Relaxed structures from a DFT study of interstitial O near the interface of amorphous Al2O3 on amorphous InGaZn4O7

They can include metastable forms and reference structures, such as a clean host or a free molecule. Learned potentials proposed many of the starting structures, and made any amorphous part.

A periodic cell (Al52Ga11In11O156Zn44, charge +1, net moment 1 μB), relaxed in HSE06:
274
Lattice="11 0 0 0 11 0 0 0 25.5228" pbc="T T T"
O 2.197 0.307 0.005
Al 3.638 1.338 0.019
Zn 3.592 4.361 0.034
Zn 0.567 1.323 0.172
O 5.531 3.861 0.156
O 8.585 7.766 0.201
Al 10.713 4.584 0.308
Zn 2.334 6.909 0.257
Zn 10.556 7.897 0.388
Zn 5.112 8.647 0.369
Ga 6.668 0.502 0.492
In 7.597 5.84 0.639
O 7.027 9.733 0.593
O 3.217 8.812 0.758
Zn 8.63 2.321 1.395
O 3.021 5.601 1.418
O 6.044 7.207 1.433
O 3.969 1.872 1.676
O 10.435 1.561 1.827
O 7.774 4.01 2.038
O 6.889 1.365 2.102
O 10.884 4.485 2.088
O 0.848 7.611 2.087
In 7.75 8.459 2.136
In 5.733 3.2 2.242
Zn 4.48 6.526 2.361
Zn 1.367 5.722 2.523
O 8.716 6.613 2.599
Zn 2.345 8.887 2.563
Zn 10.631 10.915 2.802
Ga 3.049 0.968 2.999
O 1.651 10.694 3.013
Zn 0.342 2.826 3.134
O 9.505 9.352 3.067
O 4.894 4.885 3.3
Zn 10.467 7.659 3.484
In 8.917 4.825 3.631
O 3.785 7.912 3.597
O 6.957 9.548 3.702
O 4.382 0.009 3.816
Zn 6.305 0.643 3.838
O 2.179 2.441 3.785
O 5.545 2.535 4.33
O 1.929 5.476 4.426
Zn 5.235 8.972 4.41
In 3.434 3.877 4.587
O 10.221 3.478 4.655
Ga 8.618 9.98 4.707
O 10.247 0.158 4.824
Zn 5.78 5.719 4.834
O 0.952 8.418 4.825
Zn 1.066 10.38 5.01
O 9.907 6.426 5.113
Zn 2.627 7.3 5.058
O 7.586 4.983 5.296
O 7.625 0.421 5.383
O 6.397 7.358 5.595
Zn 4.164 0.463 5.69
In 0.377 4.853 5.744
Zn 9.374 1.478 6.018
O 4.619 4.653 6.047
Ga 8.147 6.812 5.96
O 8.893 8.748 6.134
O 2.33 0.176 6.212
In 6.41 3.181 6.164
O 4.965 9.698 6.188
In 10.851 7.982 6.538
O 1.76 3.574 6.675
O 3.216 7.657 6.857
Zn 6.478 10.847 6.87
O 5.253 1.463 6.971
Zn 1.483 1.655 7.018
O 8.159 2.463 7.168
Zn 5.277 8.062 7.193
O 0.502 6.165 7.431
Zn 2.789 9.56 7.446
O 10.675 1.434 7.617
O 0.808 9.29 7.743
O 8.57 6.803 7.827
Zn 4.588 5.068 7.941
O 6.152 3.968 8.16
Zn 2.245 6.78 8.265
O 6.666 9.743 8.409
Ga 1.919 3.802 8.534
Zn 4.211 1.172 8.601
Zn 9.7 2.85 8.592
O 5.556 6.705 8.566
In 8.389 8.738 8.616
Zn 7.209 5.509 8.721
Zn 0.093 10.822 8.662
Zn 6.987 2.354 8.829
O 2.512 2.091 8.896
O 3.811 10.289 8.936
Zn 10.204 5.709 8.986
O 3.053 5.094 9.103
O 0.331 3.972 9.415
O 8.716 4.49 9.384
O 9.48 10.143 9.635
O 5.674 1.387 9.93
O 2.653 7.633 9.942
O 8.557 2.051 10.09
Zn 4.832 7.288 10.245
Zn 5.729 10.223 10.154
O 10.648 7.037 10.309
O 7.232 7.865 10.348
O 1.158 10.963 10.294
In 2.836 9.675 10.725
Ga 8.572 0.371 10.822
O 7.601 6.705 10.821
In 2.132 1.691 10.999
Ga 8.41 3.67 11.149
Ga 1.283 7.21 11.097
O 4.721 8.905 11.295
Ga 5.415 2.418 11.426
O 6.591 3.861 11.391
Zn 0.412 4.389 11.392
Zn 3.486 4.998 11.384
Zn 10.765 9.909 11.385
O 3.71 3.119 11.485
O 7.158 10.486 11.451
Zn 9.332 6.929 11.828
O 3.477 0.349 11.864
O 9.622 4.901 11.883
O 4.909 6.166 11.919
O 1.251 8.795 12.007
O 9.829 0.42 12.132
O 1.749 5.708 12.097
O 0.741 2.661 12.172
O 9.483 8.677 12.636
Zn 6.477 5.35 12.745
O 8.49 2.627 12.908
Zn 4.777 7.865 12.998
Zn 7.785 9.584 13.034
Ga 10.214 1.945 13.123
O 5.637 1.631 13.176
Al 4.124 0.53 13.464
O 8.034 6.228 13.645
Zn 0.11 8.591 13.702
Zn 9.624 5.198 13.866
O 3.031 7.522 13.891
Ga 7.137 2.439 14.135
Zn 4.349 3.229 14.148
Al 2.029 6.056 14.075
O 6.392 8.325 14.107
Zn 1.589 2.681 14.182
O 2.771 4.417 14.248
O 0.238 6.675 14.214
O 6.212 4.09 14.339
O 0.23 1.213 14.405
O 3.208 1.649 14.356
O 10.579 3.709 14.43
O 4.267 9.971 14.358
O 7.263 10.63 14.628
O 1.296 9.631 14.855
Al 7.602 7.308 14.997
Al 2.903 8.901 14.969
Al 5.837 9.764 15.267
Al 0.407 10.997 15.574
O 7.826 1.892 15.779
O 9.088 7.814 15.854
Al 8.168 0.186 15.995
O 4.361 5.695 16.028
O 1.806 5.986 15.98
Al 0.175 6.722 16.042
O 9.752 10.418 15.97
Al 10.801 3.784 16.146
Al 5.918 4.781 16.069
O 4.635 3.251 16.191
Al 2.98 4.445 16.167
O 1.528 3.254 16.283
O 6.832 6.378 16.25
O 5.366 0.16 16.565
O 10.113 5.419 16.591
O 3.215 8.386 16.611
O 6.401 8.895 16.709
O 7.418 4.156 16.989
Al 9.76 8.965 16.982
O 0.932 0.546 17.074
Al 4.874 1.777 17.13
O 0.359 8.189 17.069
O 9.877 2.878 17.264
Al 3.55 6.494 17.434
Al 7.988 2.537 17.538
Al 1.65 1.998 17.551
Al 8.57 5.36 17.557
O 7.771 0.009 17.735
Al 6.45 7.455 17.81
Al 1.943 8.636 17.838
O 3.09 4.735 17.946
O 3.317 1.528 17.953
Al 6.117 10.24 17.982
O 6.199 2.33 18.225
O 5.053 6.561 18.459
O 7.808 6.595 18.58
O 2.441 7.187 18.637
O 9.507 9.426 18.68
O 2.236 10.026 18.838
O 1.121 2.939 18.943
O 8.813 1.896 19.1
Al 10.22 3.069 19.113
O 9.193 4.573 19.11
O 6.018 8.818 19.087
Al 8.965 0.136 19.246
Al 3.353 0.324 19.248
O 5.112 0.121 19.324
Al 2.532 4.182 19.495
Al 5.766 3.098 19.73
O 3.969 3.112 20.114
O 6.476 4.69 20.069
O 1.161 5.289 20.077
Al 5.216 5.928 20.098
Al 10.026 8.502 20.074
Al 8.205 5.624 20.159
O 0.752 8.405 20.155
O 10.697 0.245 20.268
Al 2.048 6.952 20.338
Al 1.203 10.139 20.419
O 9.354 6.996 20.479
Al 5.071 8.64 20.572
O 7.779 10.806 20.564
O 3.595 5.578 20.651
O 2.473 0.411 20.786
Al 6.126 0.34 20.851
O 10.55 3.023 20.953
O 3.341 8.332 20.976
O 5.925 2.06 21.152
O 5.878 7.157 21.207
Al 0.591 4.354 21.421
Al 10.767 1.419 21.668
O 9.538 9.185 21.657
O 5.326 9.984 21.663
Al 4.284 2.626 21.849
O 8.386 5.549 22.03
O 2.204 3.762 22.052
O 1.857 6.636 22.139
Al 9.041 7.295 22.197
Al 8.424 10.487 22.232
O 0.974 10.068 22.358
O 9.26 1.123 22.53
Al 3.305 5.333 22.51
Al 2.374 0.314 22.571
Al 2.998 8.071 22.736
O 3.98 1.146 22.777
O 4.733 4.076 22.823
O 1.09 1.606 22.931
O 6.861 0.321 23.005
O 10.807 4.816 22.959
O 7.655 7.919 23.035
Al 5.993 7.217 23.092
O 4.228 6.831 23.176
Al 8.978 4.579 23.332
O 10.448 7.493 23.282
O 7.579 3.379 23.401
Al 10.634 9.311 23.36
Al 5.093 10.567 23.38
Al 7.921 1.659 23.543
O 3.281 9.848 23.485
Al 0.828 6.355 23.632
Al 1.659 3.255 23.76
O 8.982 9.944 23.9
Al 6.063 4.21 23.998
O 2.307 5.095 24.095
O 5.783 8.871 24.098
O 6.541 5.874 24.229
O 1.944 7.88 24.196
Al 7.723 8.89 24.563
O 3.019 2.722 24.755
Al 2.136 9.567 24.992
O 5.069 0.402 25.084
O 0.401 3.151 25.081
O 9.097 4.752 25.113
O 0.315 9.549 25.074
O 8.037 1.477 25.268
O 0.381 6.149 25.408

A periodic cell (Al52Ga11In11O156Zn44), relaxed in HSE06:
274
Lattice="11 0 0 0 11 0 0 0 25.5228" pbc="T T T"
Al 3.642 1.349 0.038
Zn 3.594 4.394 0.052
Zn 0.569 1.325 0.2
O 5.539 3.881 0.174
O 8.578 7.758 0.181
Al 10.711 4.578 0.344
Zn 2.251 6.991 0.387
Zn 10.533 7.903 0.424
Zn 5.107 8.638 0.385
Ga 6.665 0.499 0.511
O 7.024 9.731 0.581
In 7.592 5.823 0.675
O 3.221 8.847 0.779
Zn 8.633 2.294 1.428
O 3.009 5.612 1.425
O 6.027 7.199 1.428
O 3.968 1.864 1.696
O 10.439 1.542 1.829
O 6.888 1.36 2.114
O 7.772 3.979 2.059
O 10.877 4.47 2.124
O 0.883 7.598 2.075
In 7.753 8.448 2.119
In 5.723 3.186 2.273
Zn 4.474 6.517 2.379
Zn 1.372 5.694 2.562
O 8.675 6.583 2.552
Zn 2.365 8.911 2.618
Zn 10.728 10.883 2.815
Ga 3.054 0.953 3.04
O 9.534 9.349 2.956
O 1.682 10.69 2.999
Zn 0.335 2.78 3.154
O 4.861 4.862 3.306
Zn 10.481 7.671 3.502
In 8.927 4.811 3.636
O 3.796 7.909 3.603
O 6.957 9.571 3.644
O 4.408 0.003 3.818
O 2.176 2.441 3.787
Zn 6.315 0.633 3.856
O 5.549 2.527 4.359
O 1.949 5.46 4.433
Zn 5.275 8.939 4.435
In 3.419 3.853 4.638
Ga 8.636 9.989 4.607
O 10.188 3.375 4.677
O 10.256 0.146 4.785
Zn 5.736 5.704 4.832
O 0.905 8.355 4.818
O 9.944 6.289 5.01
Zn 2.597 7.313 5.046
O 7.561 4.999 5.268
Zn 0.961 10.289 5.278
O 7.667 0.41 5.366
O 6.324 7.355 5.55
Zn 4.253 0.478 5.7
In 0.367 4.819 5.711
O 8.896 8.602 5.802
Zn 9.395 1.559 5.919
Ga 8.092 6.829 5.901
O 4.633 4.619 6.08
O 2.409 0.229 6.177
In 6.433 3.205 6.188
O 5.056 9.741 6.189
O 1.801 3.596 6.63
In 10.731 7.903 6.551
O 3.231 7.744 6.807
Zn 6.607 10.793 6.905
O 5.364 1.449 7.003
Zn 1.509 1.667 6.987
O 8.17 2.461 7.161
Zn 5.321 8.13 7.227
O 0.522 6.143 7.396
O 0.707 9.506 7.35
Zn 2.776 9.597 7.436
O 10.682 1.5 7.548
O 8.668 6.817 7.716
Zn 4.663 5.111 7.959
O 6.224 4.03 8.201
Zn 2.318 6.767 8.161
O 6.709 9.584 8.409
Ga 1.949 3.84 8.49
O 5.546 6.75 8.539
Zn 10.975 10.829 8.538
Zn 4.239 1.212 8.565
Zn 9.687 2.842 8.571
O 2.522 2.107 8.795
Zn 6.99 2.378 8.833
Zn 7.267 5.585 8.871
Zn 10.191 5.692 8.928
O 3.805 10.333 8.938
O 3.076 5.143 9.066
In 8.273 8.439 9.088
O 0.377 4.011 9.395
O 8.76 4.426 9.415
O 9.431 10.091 9.569
O 2.208 7.838 9.696
O 5.679 1.38 9.925
Zn 5.631 10.187 10.047
O 8.556 1.997 10.105
O 1.075 10.947 10.147
O 10.337 7.168 10.178
O 7.471 7.045 10.392
Zn 5.474 7.251 10.409
Ga 8.453 0.281 10.713
In 2.768 9.603 10.669
In 2.079 1.67 10.856
Ga 1.008 7.268 10.925
Ga 8.419 3.655 11.18
Zn 3.447 5.069 11.203
O 4.665 8.815 11.229
Zn 10.708 9.848 11.206
O 3.62 3.145 11.274
O 7.129 10.242 11.303
Ga 5.348 2.453 11.398
O 6.589 3.863 11.406
Zn 0.413 4.376 11.384
Zn 8.899 6.944 11.703
O 3.143 0.24 11.926
O 9.621 4.959 11.891
O 1.679 5.839 11.902
O 0.59 2.547 12.014
O 4.905 6.115 11.963
O 1.115 8.777 11.969
O 9.65 0.174 12.115
O 9.357 8.571 12.675
Zn 6.417 5.263 12.82
Ga 10.175 1.711 12.864
O 8.558 2.588 12.865
O 5.386 1.545 13.002
Zn 4.717 7.853 12.988
Zn 7.766 9.64 13.04
Al 3.998 0.485 13.404
O 7.937 6.271 13.612
Zn 0.008 8.62 13.641
O 1.853 4.238 13.764
Zn 9.726 5.518 13.774
O 2.96 7.553 13.858
Al 1.979 6.083 13.969
O 6.292 8.327 14.139
Zn 1.582 2.382 14.253
Zn 4.739 2.885 14.3
O 3.209 4.52 14.252
O 0.229 6.713 14.275
O 0.011 1.308 14.419
O 4.213 9.97 14.36
O 3.227 1.573 14.499
O 6.471 4.087 14.49
Ga 8.103 3.142 14.583
O 7.255 10.589 14.678
O 9.814 3.903 14.793
O 1.226 9.681 14.783
Al 2.837 8.932 14.94
Al 7.55 7.348 14.988
Al 5.788 9.769 15.271
Al 0.339 0.022 15.542
O 7.972 1.903 15.942
O 1.889 5.956 15.911
O 9.022 7.859 15.866
Al 8.13 0.182 16.038
O 9.735 10.439 16.023
Al 6.004 4.82 16.138
O 4.441 5.71 16.087
Al 0.311 6.74 16.105
O 1.521 3.316 16.229
O 4.702 3.267 16.246
Al 10.788 3.897 16.249
Al 3.077 4.457 16.185
O 6.879 6.406 16.304
O 5.384 0.19 16.593
O 3.169 8.41 16.584
O 6.302 8.893 16.741
O 10.265 5.537 16.83
O 0.999 0.608 16.968
O 7.537 4.185 17.027
Al 9.749 8.961 16.988
O 0.384 8.24 17.059
Al 4.923 1.786 17.195
O 9.973 2.931 17.386
Al 1.671 2.05 17.524
Al 3.579 6.519 17.453
Al 8.064 2.564 17.649
Al 8.651 5.41 17.655
Al 6.466 7.472 17.844
O 7.76 10.961 17.788
Al 1.956 8.678 17.855
O 3.333 1.574 17.968
O 3.099 4.75 17.957
Al 6.098 10.235 18.005
O 6.252 2.373 18.276
O 5.064 6.58 18.497
O 7.815 6.611 18.649
O 2.447 7.21 18.637
O 9.53 9.406 18.702
O 2.23 10.074 18.846
O 1.175 2.943 18.961
O 6.03 8.833 19.132
O 8.861 1.872 19.151
Al 10.27 3.073 19.185
O 9.187 4.557 19.203
Al 8.965 0.107 19.272
O 5.109 0.153 19.338
Al 3.348 0.372 19.272
Al 2.554 4.186 19.517
Al 5.786 3.109 19.786
O 3.989 3.115 20.136
O 6.482 4.703 20.116
O 1.174 5.292 20.091
Al 5.225 5.939 20.13
Al 10.048 8.492 20.102
Al 8.205 5.631 20.228
O 0.776 8.415 20.167
O 10.712 0.242 20.291
Al 2.063 6.959 20.353
Al 1.213 10.15 20.448
O 9.395 6.981 20.521
Al 5.078 8.643 20.605
O 7.782 10.797 20.592
O 3.599 5.581 20.659
O 2.481 0.42 20.818
Al 6.131 0.343 20.877
O 10.6 3.017 20.99
O 3.347 8.327 20.994
O 5.933 2.061 21.193
O 5.888 7.162 21.231
Al 0.617 4.37 21.455
Al 10.783 1.408 21.704
O 9.554 9.187 21.673
O 5.316 9.997 21.678
Al 4.275 2.633 21.881
O 2.23 3.755 22.063
O 8.384 5.566 22.079
O 1.862 6.635 22.154
Al 9.06 7.306 22.232
Al 8.432 10.481 22.256
O 0.974 10.082 22.383
O 9.264 1.124 22.545
Al 3.312 5.334 22.533
Al 2.38 0.319 22.611
O 3.984 1.149 22.802
O 4.745 4.086 22.836
Al 3.007 8.063 22.765
O 6.868 0.312 23.022
O 1.101 1.615 22.959
O 10.811 4.82 22.977
O 7.657 7.949 23.029
Al 6.002 7.22 23.115
O 4.238 6.822 23.183
O 10.468 7.499 23.305
O 7.585 3.379 23.413
Al 8.985 4.582 23.368
Al 10.647 9.313 23.393
Al 5.095 10.564 23.403
O 3.286 9.839 23.493
Al 7.924 1.658 23.561
Al 0.851 6.356 23.673
Al 1.673 3.263 23.79
O 8.996 9.947 23.918
Al 6.072 4.217 24.02
O 2.299 5.089 24.098
O 5.774 8.865 24.104
O 6.56 5.879 24.237
O 1.961 7.868 24.228
Al 7.724 8.896 24.572
O 3.047 2.743 24.769
Al 2.145 9.573 25.01
O 5.069 0.406 25.095
O 0.416 3.158 25.107
O 9.098 4.737 25.142
O 0.326 9.541 25.098
O 8.035 1.474 25.282
O 0.366 6.144 25.43
O 2.198 0.327 25.478

A periodic cell (Al52Ga11In11O156Zn44), relaxed in HSE06:
274
Lattice="11 0 0 0 11 0 0 0 25.5228" pbc="T T T"
Al 3.631 1.34 0.027
Zn 3.58 4.381 0.035
Zn 0.567 1.337 0.178
O 5.527 3.876 0.166
O 8.572 7.751 0.177
Al 10.706 4.582 0.328
Zn 2.262 6.959 0.346
Zn 10.534 7.898 0.409
Zn 5.105 8.63 0.367
Ga 6.66 0.495 0.497
O 7.02 9.726 0.572
In 7.588 5.82 0.657
O 3.216 8.834 0.768
Zn 8.621 2.309 1.413
O 3.009 5.606 1.422
O 6.029 7.193 1.425
O 3.961 1.864 1.684
O 10.438 1.561 1.821
O 6.876 1.363 2.101
O 7.775 3.997 2.062
O 10.885 4.477 2.109
O 0.877 7.599 2.093
In 7.757 8.445 2.108
In 5.722 3.199 2.261
Zn 4.471 6.521 2.377
Zn 1.376 5.698 2.566
O 8.702 6.596 2.572
Zn 2.371 8.898 2.594
Zn 10.682 10.902 2.779
Ga 3.055 0.969 3.032
O 9.534 9.349 2.97
O 1.669 10.688 3.03
Zn 0.337 2.805 3.154
O 4.869 4.875 3.31
Zn 10.484 7.671 3.517
O 3.793 7.911 3.616
O 6.96 9.562 3.636
In 8.93 4.829 3.657
O 4.388 0.012 3.834
Zn 6.295 0.645 3.849
O 2.179 2.445 3.796
O 5.55 2.546 4.345
Zn 5.294 8.925 4.43
O 1.948 5.465 4.452
In 3.434 3.858 4.643
Ga 8.63 9.987 4.612
O 10.213 3.422 4.683
O 10.261 0.152 4.781
Zn 5.766 5.7 4.834
O 0.922 8.39 4.857
O 9.942 6.334 5.076
Zn 2.609 7.311 5.074
Zn 1.04 10.346 5.08
O 7.658 0.419 5.335
O 7.583 5.008 5.304
O 6.342 7.356 5.561
Zn 4.205 0.425 5.724
In 0.382 4.833 5.757
Ga 8.11 6.858 5.946
O 8.898 8.651 5.873
Zn 9.397 1.506 5.954
O 4.64 4.64 6.086
O 2.355 0.177 6.214
In 6.427 3.194 6.188
O 5.088 9.727 6.181
In 10.763 7.947 6.577
O 1.802 3.573 6.675
O 3.219 7.711 6.856
Zn 6.595 10.857 6.894
O 5.301 1.463 6.979
Zn 1.516 1.647 7.052
O 8.152 2.407 7.151
Zn 5.27 8.12 7.209
O 0.531 6.158 7.44
Zn 2.707 9.567 7.489
O 10.692 1.441 7.597
O 0.723 9.372 7.636
O 8.632 6.894 7.805
Zn 4.698 5.136 7.969
O 6.244 4.022 8.189
Zn 2.289 6.787 8.262
Ga 2.004 3.823 8.532
O 5.625 6.788 8.545
O 6.743 9.798 8.471
Zn 4.236 1.151 8.579
Zn 9.72 2.815 8.56
Zn 0.028 10.823 8.683
Zn 7.007 2.359 8.837
Zn 7.316 5.546 8.832
O 2.559 2.098 8.886
O 3.804 10.282 8.922
Zn 10.282 5.686 9.02
In 8.301 8.613 8.989
O 3.136 5.124 9.103
O 8.849 4.407 9.322
O 0.455 3.993 9.461
O 9.489 10.13 9.73
O 5.668 1.404 9.926
O 2.468 7.698 9.907
O 8.579 2.025 10.089
Zn 5.723 10.273 10.169
O 10.525 7.088 10.319
Zn 5.251 7.348 10.327
O 1.163 10.975 10.28
O 7.581 6.392 10.692
O 7.293 7.828 10.658
In 2.826 9.649 10.714
Ga 8.575 0.381 10.881
In 2.151 1.699 10.984
Ga 8.465 3.652 11.126
Ga 1.171 7.244 11.1
Zn 3.494 5.08 11.261
O 4.711 8.919 11.298
Ga 5.415 2.443 11.414
O 6.639 3.833 11.361
Zn 0.47 4.377 11.423
Zn 10.773 9.933 11.421
O 3.718 3.172 11.49
O 7.133 10.532 11.488
O 3.483 0.349 11.85
Zn 9.162 6.924 11.814
O 9.668 4.863 11.879
O 4.931 6.176 11.917
O 1.752 5.754 12.091
O 1.226 8.809 12.054
O 9.843 0.43 12.184
O 0.774 2.643 12.204
Zn 6.544 5.367 12.652
O 9.456 8.659 12.676
O 8.497 2.619 12.911
Zn 4.755 7.856 12.997
Zn 7.743 9.534 13.014
O 5.636 1.647 13.165
Ga 10.224 1.965 13.157
Al 4.133 0.539 13.449
O 8.056 6.234 13.643
Zn 0.069 8.584 13.728
Zn 9.673 5.233 13.839
O 3.033 7.534 13.908
Ga 7.136 2.454 14.122
Zn 4.35 3.261 14.093
Al 2.041 6.067 14.064
O 6.366 8.306 14.12
Zn 1.605 2.678 14.182
O 3.226 1.662 14.348
O 6.217 4.107 14.313
O 2.762 4.428 14.259
O 0.256 6.667 14.253
O 10.576 3.716 14.43
O 4.256 9.983 14.357
O 0.23 1.239 14.454
O 7.25 10.604 14.631
O 1.277 9.632 14.874
Al 7.601 7.306 14.991
Al 2.891 8.919 14.971
Al 5.821 9.754 15.265
Al 0.4 0.001 15.595
O 7.813 1.883 15.773
O 9.063 7.826 15.871
Al 8.153 0.177 15.988
Al 5.926 4.778 16.043
O 4.376 5.694 16.03
O 1.851 6.005 16.015
O 9.746 10.424 15.987
Al 10.796 3.776 16.143
Al 0.214 6.706 16.075
O 4.635 3.251 16.17
Al 3 4.434 16.166
O 1.527 3.26 16.289
O 6.854 6.369 16.257
O 5.354 0.159 16.568
O 10.126 5.419 16.607
O 3.209 8.407 16.615
O 6.364 8.888 16.717
O 7.42 4.149 16.976
Al 9.755 8.964 16.986
O 0.933 0.542 17.098
Al 4.867 1.781 17.113
O 0.353 8.187 17.086
O 9.875 2.868 17.261
Al 3.529 6.492 17.418
Al 7.983 2.533 17.527
Al 8.554 5.373 17.541
Al 1.645 2.004 17.554
O 7.759 -0.001 17.734
Al 6.438 7.454 17.811
Al 1.943 8.644 17.845
O 3.315 1.536 17.953
O 3.1 4.724 17.951
Al 6.101 10.238 17.981
O 6.191 2.33 18.217
O 5.035 6.571 18.458
O 7.794 6.593 18.587
O 2.433 7.188 18.639
O 9.503 9.426 18.685
O 1.114 2.942 18.947
O 2.238 10.027 18.851
O 8.805 1.893 19.096
Al 10.21 3.07 19.109
O 9.181 4.572 19.1
O 6.02 8.822 19.097
Al 8.955 0.133 19.241
O 5.105 0.122 19.329
Al 3.348 0.334 19.253
Al 2.53 4.184 19.5
Al 5.758 3.092 19.724
O 3.963 3.103 20.118
O 6.465 4.686 20.064
O 1.155 5.293 20.08
Al 5.207 5.926 20.088
Al 10.024 8.5 20.076
Al 8.199 5.621 20.154
O 0.75 8.408 20.162
O 10.693 0.247 20.272
Al 2.045 6.954 20.342
Al 1.198 10.143 20.426
O 9.355 6.991 20.477
O 3.588 5.571 20.649
Al 5.067 8.635 20.575
O 7.777 10.806 20.566
O 2.466 0.416 20.793
Al 6.122 0.335 20.852
O 10.539 3.025 20.95
O 3.339 8.326 20.984
O 5.925 2.057 21.15
O 5.873 7.149 21.202
Al 0.582 4.355 21.423
Al 10.761 1.423 21.67
O 9.537 9.183 21.656
O 5.322 9.981 21.664
Al 4.285 2.621 21.85
O 2.196 3.761 22.046
O 8.384 5.543 22.028
O 1.855 6.636 22.143
Al 9.043 7.29 22.195
Al 8.424 10.485 22.233
O 0.967 10.071 22.366
O 9.255 1.123 22.534
Al 3.298 5.327 22.509
Al 2.367 0.316 22.58
Al 3 8.06 22.748
O 3.977 1.142 22.778
O 4.729 4.07 22.825
O 1.084 1.612 22.932
O 6.858 0.315 23.008
O 10.799 4.813 22.962
O 7.65 7.922 23.018
Al 5.992 7.207 23.086
O 4.229 6.816 23.171
Al 8.97 4.58 23.34
O 10.451 7.488 23.278
O 7.572 3.375 23.405
Al 10.631 9.304 23.365
Al 5.087 10.561 23.383
O 3.276 9.841 23.485
Al 7.917 1.655 23.55
Al 0.835 6.351 23.647
Al 1.658 3.261 23.764
O 8.981 9.939 23.898
Al 6.057 4.209 24.004
O 2.293 5.086 24.089
O 5.772 8.859 24.09
O 6.551 5.869 24.22
O 1.953 7.866 24.214
Al 7.714 8.884 24.552
O 3.022 2.728 24.759
Al 2.134 9.566 24.994
O 5.061 0.403 25.083
O 0.403 3.16 25.088
O 9.091 4.739 25.123
O 0.313 9.532 25.079
O 8.032 1.472 25.274
O 0.363 6.149 25.416
O 2.186 0.313 25.503
